Calculated properties

PBE+D3(BJ) predicts that monoclinic NbMoS4 (Pm) has a mean density of states in a window of roughly ±0.2 eV centred on EF of 0.478 states/eV per atom.
PBEsol+D3 gives rhombohedral Hg2AsI (R3m) (on the lattice of Cd2AsI) a mean density of states in a window of roughly ±0.2 eV centred on EF of 0.089 states/eV per atom.
GGA-PBE gives CdVO2S (P4/mmm) a mean density of states in a window of roughly ±0.2 eV centred on EF of 0.293 states/eV per atom, a spin polarisation in the vicinity of the Fermi level of 70.88 % and a maximum local spin moment of 0.893 Bohr magnetons.
r2SCAN+rVV10 predicts that rhombohedral SrZrPt2Bi2 (R3m) (+1.5% biaxial strain in the (0001) plane) has a mean density of states in a window of roughly ±0.2 eV centred on EF of 0.077 states/eV per atom.
RPBE predicts that tetragonal Nb6PtPd (P4/mmm) (on the lattice of W6PtPd) has a mean density of states in a window of roughly ±0.2 eV centred on EF of 1.174 states/eV per atom.
vdW-DF gives rhombohedral Mo2Pt (R32) a mean density of states in a window of roughly ±0.2 eV centred on EF of 0.920 states/eV per atom.
GGA-PBEsol gives orthorhombic MnFe2 (Cmme) (+2.4% biaxial strain in the (100) plane, other dimensions held) a mean density of states in a window of roughly ±0.2 eV centred on EF of 1.253 states/eV per atom, a spin polarisation in the vicinity of the Fermi level of 49.17 %, a maximum local spin moment of 2.268 Bohr magnetons, a strain energy of 17.66 meV/atom and a mean in-plane stress (negative in compression) of 10.45 GPa.
WC predicts that hexagonal molybdenum monophosphide (P-6m2) (+2.4% biaxial strain in the (0001) plane) has a mean density of states in a window of roughly ±0.2 eV centred on EF of 0.454 states/eV per atom and a mean Fermi velocity ⟨vF⟩ of 5.535 10⁵ m/s.
GGA-PBEsol gives rhombohedral W4RuNi (R-3m) a mean density of states in a window of roughly ±0.2 eV centred on EF of 1.007 states/eV per atom.
DFT-LDA predicts that hexagonal BiVSe4 (P-6m2) (+4.5% shear strain between [11-20] and [0001]) has a mean density of states in a window of roughly ±0.2 eV centred on EF of 0.590 states/eV per atom, a spin polarisation in the vicinity of the Fermi level of -24.20 % and a maximum local spin moment of 1.129 Bohr magnetons.
r²SCAN predicts that rhombohedral Mg2Au3Zn (R-3m) has a mean density of states in a window of roughly ±0.2 eV centred on EF of 0.335 states/eV per atom.
GGA-PBE gives cubic WCu (Pm-3m) a mean density of states in a window of roughly ±0.2 eV centred on EF of 1.118 states/eV per atom and a mean Fermi velocity ⟨vF⟩ of 3.869 10⁵ m/s.